DFT results

crystal	case	functional	remark	bulk-referenced electron affinity (average of the two surfaces) [eV]
free-standing HfO₂ slab (parent phase: monoclinic P21/c, orientation: (1̄01), cation layers: 6)	clean slab	r²SCAN+rVV10	not checked against measurements; the k-mesh can miss a band edge	2.26
a free-standing (100) film of 6 cation layers cut from polar orthorhombic (Pca21) ZrO2	polar axis c, with 1 × (O replaced by NH) on each face per 26 Å² cell	r²SCAN+rVV10	not checked against measurements; sensitive to the arrangement of H; the k-mesh can miss a band edge	2.38